DFT results

| Formula | Symmetry | Method | Hole mass (harmonic mean over directions) [m_e] |
|---|---|---|---|
| sulphur | No. 154 | r2SCAN+D3(BJ) | 0.884 |